Within r²SCAN, AgMgZnF6 (#15) (at a temperature of 300 K) is found to have a frequency at 50% cumulative lattice thermal conductivity for 100 nm grains of 64 1/cm and a frequency at 90% cumulative lattice thermal conductivity for 100 nm grains of 179 1/cm.
Within r2SCAN+rVV10, BaSrMgSe3 (#62) (at a temperature of 600 K) is found to have a frequency at 50% cumulative lattice thermal conductivity for 100 nm grains of 47 1/cm and a frequency at 90% cumulative lattice thermal conductivity for 100 nm grains of 109 1/cm.
Within r2SCAN+rVV10, ScSbS3 (#11) (at a temperature of 600 K) is found to have a frequency at 50% cumulative lattice thermal conductivity for 100 nm grains of 51 1/cm and a frequency at 90% cumulative lattice thermal conductivity for 100 nm grains of 169 1/cm.
Within r²SCAN, Dy3GaO6 (#36) (at a temperature of 300 K) is found to have a frequency at 50% cumulative lattice thermal conductivity for 100 nm grains of 65 1/cm and a frequency at 90% cumulative lattice thermal conductivity for 100 nm grains of 186 1/cm.
GdZnAsO (#129) (at a temperature of 300 K) was studied in r²SCAN, where its frequency at 50% cumulative lattice thermal conductivity for 100 nm grains equals 77 1/cm and its frequency at 90% cumulative lattice thermal conductivity for 100 nm grains equals 386 1/cm.
SrGaS3 (#2) (at a temperature of 300 K) was studied in r²SCAN, where its frequency at 50% cumulative lattice thermal conductivity for 100 nm grains equals 46 1/cm and its frequency at 90% cumulative lattice thermal conductivity for 100 nm grains equals 130 1/cm.
matlockite-type SrBrF (P4/nmm) (at 600 K) was studied in r²SCAN, where its frequency at 50% cumulative lattice thermal conductivity for 100 nm grains equals 72 1/cm and its frequency at 90% cumulative lattice thermal conductivity for 100 nm grains equals 168 1/cm.
Within r2SCAN+rVV10, CaFe2O4-type BaDy2S4 (at a temperature of 600 K) is found to have a frequency at 50% cumulative lattice thermal conductivity for 100 nm grains of 51 1/cm and a frequency at 90% cumulative lattice thermal conductivity for 100 nm grains of 109 1/cm.
Within r²SCAN, Mg3SeS2 (Immm) (at 300 K) is found to have a frequency at 50% cumulative lattice thermal conductivity for 100 nm grains of 105 1/cm and a frequency at 90% cumulative lattice thermal conductivity for 100 nm grains of 241 1/cm.
MgGa2Te2Se2 (#1) (at a temperature of 600 K) was studied in r2SCAN+rVV10, where its frequency at 50% cumulative lattice thermal conductivity for 100 nm grains equals 40 1/cm and its frequency at 90% cumulative lattice thermal conductivity for 100 nm grains equals 84 1/cm.
ordered Hg0.5Cd0.5Te (#8) (at a temperature of 300 K) was studied in r2SCAN+rVV10, where its frequency at 50% cumulative lattice thermal conductivity for 100 nm grains equals 32 1/cm and its frequency at 90% cumulative lattice thermal conductivity for 100 nm grains equals 78 1/cm.
magnesium phosphide (Mg3P2) (#137) (at a temperature of 600 K) was studied in r²SCAN, where its frequency at 50% cumulative lattice thermal conductivity for 100 nm grains equals 69 1/cm and its frequency at 90% cumulative lattice thermal conductivity for 100 nm grains equals 181 1/cm.